DFT results

Au3Al2 in Pnma was studied in r²SCAN, where its E_f equals -0.36 eV per atom.